Task: estimate the DFT-r2SCAN result for CaIn₄Cl₆ (calcium indium chloride) (P4/mnc).
Answer: high-frequency dielectric constant ε_∞ (r2SCAN) 5.12

Q: What does DFT-r2SCAN give for LiLuS₂ (lithium lutetium sulfide) (R3̄m)?
A: The high-frequency dielectric constant ε_∞ (r2SCAN) is 5.41.

Q: What does DFT-r2SCAN give for AlB₂O₆Sc (R3̄)?
A: The high-frequency dielectric constant ε_∞ (r2SCAN) is 3.37.

Task: estimate the DFT-r2SCAN result for YCuSe2 (P3m1).
Answer: high-frequency dielectric constant ε_∞ (r2SCAN) 8.57